DFT results

gas-phase reaction CuCp(NMe3) → CuCp + NMe3
functional: a collision-limit estimate on CCSD(T)//PBE0-D3(BJ)
remark: not checked against measurements
upper-bound log10 k(p→∞) at 200 °C, with k in s⁻¹: -2.4
upper-bound log10 k(p→∞) at 300 °C, with k in s⁻¹: 1.1
upper-bound log10 k(p→∞) at 400 °C, with k in s⁻¹: 3.5

oxygen-vacancy–nitrogen complex near the amorphous SiO<sub>2</sub>/amorphous InGaZnO<sub>4</sub> interface (model no. 2), z = 1.3 Å into amorphous InGaZnO<sub>4</sub>, with z = 0 at interface 2
functional: HISS
remark: one site in one model; a metastable level in HSE06; includes a wider rearrangement of the stack; the same calculation in HSE06 missed its lab check
E<sub>t</sub> − E<sub>v</sub> (0/-1), a-InGaZnO<sub>4</sub>: 2.40 eV